First-principles data

Li4HgN2 (space group R-3m, No. 166) by DFT-LDA -> hole effective mass (harmonic mean over directions) 1.098 mₑ